Calculated properties

## hexagonal AlB$_{5}$N$_{6}$ (space group #189), +3% strain along [1$\bar{1}$00], no Poisson relaxation
PET-MAD-S 1.6+D3(BJ) (machine-learned potential) results
energy relative to the unstrained structure: 19.60 meV/atom
uniaxial tensile stress (negative in compression): 21.44 GPa

## hexagonal La$_{2}$O$_{3}$ (space group #164), (0001)-plane biaxial strain: +1.5%
PET-OMat-S+D3(BJ) (machine-learned potential) results
energy relative to the unstrained structure: 4.789 meV/atom
half-trace of the in-plane stress tensor (compression negative): 3.088 GPa

## orthorhombic LiSbO$_{2}$ (space group #51), (001)-plane biaxial strain: +3%
LDA results
remark: doubtful: it relaxed to a cell whose proportions differ from the given one's by over 8%
energy relative to the unstrained structure: 13.91 meV/atom
half-trace of the in-plane stress tensor (compression negative): 5.771 GPa

## rock salt InN (space group #225), (001)-plane biaxial strain: +1.6%
PBEsol results
energy relative to the unstrained structure: 5.219 meV/atom
half-trace of the in-plane stress tensor (compression negative): 4.242 GPa

## Ga3As2Sb (space group P3m1), +4.5% shear strain between [11-20] and [1-100]
PBEsol results
energy relative to the unstrained structure: 5.649 meV/atom
shearing stress: 1.689 GPa

## rhombohedral ordered AlAs$_{0.5}$P$_{0.5}$ (space group #160), (11$\bar{2}$0) biaxial strain, ε$_{∥}$ = +1.5%, ε$_{⊥}$ = 0
PBE results
energy relative to the unstrained structure: 5.482 meV/atom
half-trace of the in-plane stress tensor (compression negative): 2.555 GPa

## cubic BaSrTi$_{2}$O$_{6}$ (space group #225), (110)-plane biaxial strain: +1%
rigid-ion Morse (force field) results
energy relative to the unstrained structure: 2.655 meV/atom
half-trace of the in-plane stress tensor (compression negative): 3.364 GPa

## orthorhombic ordered Mg$_{0.25}$Zn$_{0.75}$O (space group #38), -2.4% strain along [010], no Poisson relaxation
vdW-DF-cx results
energy relative to the unstrained structure: 4.609 meV/atom
uniaxial tensile stress (negative in compression): -5.096 GPa

## orthorhombic IrCo$_{3}$ (space group #36), (001) biaxial strain, ε$_{∥}$ = +1.6%, ε$_{⊥}$ = 0
PBE results
remark: doubtful
energy relative to the unstrained structure: 9.028 meV/atom

## MoSSe, two-dimensional structure, in-plane strain: +2%, biaxial
PET-OMat-S (machine-learned potential) results
energy relative to the unstrained structure: 10.69 meV/atom
mean normal membrane stress (tension positive): 2.715 N/m

## ordered MoSe$_{0.5}$S$_{1.5}$, two-dimensional structure, in-plane strain: +0.8%, biaxial
Stillinger-Weber (force field) results
energy relative to the unstrained structure: 1.438 meV/atom
mean normal membrane stress (tension positive): 0.988 N/m

## TiO2-II (space group Pbcn), +0.8% uniaxial strain along [001]
MACE-MPA-0 (machine-learned potential) results
energy relative to the unstrained structure: 0.509 meV/atom
uniaxial tensile stress (negative in compression): 1.930 GPa

## orthorhombic TaVWN$_{3}$ (space group #38), -2.4% [001] uniaxial strain
PET-OMat-S (machine-learned potential) results
energy relative to the unstrained structure: 10.44 meV/atom
uniaxial tensile stress (negative in compression): -13.98 GPa

## monoclinic HfSi$_{5}$N$_{8}$ (space group #6), (001)-plane biaxial strain: +2.4%
PET-MAD-S 1.6+D3(BJ) (machine-learned potential) results
energy relative to the unstrained structure: 14.22 meV/atom
half-trace of the in-plane stress tensor (compression negative): 8.054 GPa

## trigonal Sn$_{7}$Ge$_{3}$Si$_{2}$ (space group #156), -2.4% strain along [1$\bar{1}$00], no Poisson relaxation
GFN1-xTB (tight binding) results
energy relative to the unstrained structure: 4.404 meV/atom
uniaxial tensile stress (negative in compression): -1.983 GPa

## cubic Si$_{5}$C$_{3}$ (space group #215), (001)-plane biaxial strain: -3%
PBE results
energy relative to the unstrained structure: 23.59 meV/atom
half-trace of the in-plane stress tensor (compression negative): -10.00 GPa